We ran DFT-HSE06 on Cd vacancy in Cu2CdSnTe2S2 (space group Fmm2) and found that its (0/-) CTL above the VBM is 0.03 eV, its (0/-) CTL below the CBM is 0.53 eV, its (-/2-) CTL above the VBM is 0.12 eV and its (-/2-) CTL below the CBM is 0.44 eV.

We ran r2SCAN with HSE06 band edges on iodine at the selenium position (ISe) in FeSbSe (space group P2_1/c) (under the most favorable growth conditions for the defect) and found that its formation energy (charge +1, Fermi level at VBM) is 1.30 eV, its formation energy (charge 0, Fermi level at VBM) is 2.05 eV and its formation energy (charge -1, Fermi level at VBM) is 3.24 eV.

We ran DFT-r2SCAN on a (2-1-16) slab of NbLiF6 (space group R-3) (outermost layer a half-occupied layer of F, subsurface F, 2 F, LiNb, a half-occupied layer of F and F, from the bulk band edges) and found that its IP is 10.89 eV.

We ran r2SCAN with HSE06 band edges on an oxygen-site vacancy (VO) in perovskite RhLaO3 (8d site (0.2, 0.55, 0.7)) (remark: further charges may be stable) and found that its full width at half maximum of the emission band at 300 K for hole capture at charge -1 is 0.27 eV.